[DFT (LDA)] Ge3Sn (P-3m1), P substituting for Sn, 1 in 8: theoretical highest occupied to lowest unoccupied eigenvalue gap = 0.000 eV
[DFT (LDA)] WMoS2Se2 (P3m1), neutral S vacancy (next to 3 Mo), 24-atom supercell: theoretical highest occupied to lowest unoccupied eigenvalue gap = 0.017 eV
[DFT-PBEsol] GeSi13 (R3m), neutral Si vacancy (site 6 of 13), 42-atom supercell (remark: doubtful): theoretical highest occupied to lowest unoccupied eigenvalue gap = 0.000 eV
[GFN1-xTB (tight binding)] SiGe (P3m1), Sb substituting for Si, 1 in 18: theoretical highest occupied to lowest unoccupied eigenvalue gap = 0.000 eV
[RPBE] SnGe2Si3N8 (Pm), Bi substituting for Si (site 1 of 3), 1 in 6: theoretical highest occupied to lowest unoccupied eigenvalue gap = 0.000 eV
[rVV10] alpha-Sr3P2O8, F-on-O substitution (2-fold site), 12.5% F doping: theoretical highest occupied to lowest unoccupied eigenvalue gap = 0.908 eV
[r²SCAN+rVV10] PdTe2 (Pa-3) (remark: doubtful): theoretical highest occupied to lowest unoccupied eigenvalue gap = 0.137 eV
[PBE+D3(BJ)] InN (F-43m), neutral In vacancy, 32-atom cell: theoretical highest occupied to lowest unoccupied eigenvalue gap = 0.000 eV
[DFT (LDA)] InAl2P2As (P3m1), Se-on-P substitution (next to 3 Al and 1 In), 12.5% Se doping: theoretical highest occupied to lowest unoccupied eigenvalue gap = 0.000 eV
[PBE+D3] Al3PAs2 (P3m1), neutral P antisite on the Al site (next to 1 As and 3 P), biaxial ε_∥ = +1.2% in (0001) ({111} in cubic indices), 24 atoms/cell: theoretical highest occupied to lowest unoccupied eigenvalue gap = 0.000 eV
[DFT (LDA)] In5BN4P2 (P3m1), Sn-on-In substitution (site 1 of 5), sublattice concentration 1/15: theoretical highest occupied to lowest unoccupied eigenvalue gap = 0.000 eV
[PBE+D3(BJ)-ATM] SrAuAs (Cmcm), Si-on-As substitution, (10-10) biaxial strain ε_∥ = +3% (ordered-cell indexing), 1 of 8 sublattice sites: theoretical highest occupied to lowest unoccupied eigenvalue gap = 0.000 eV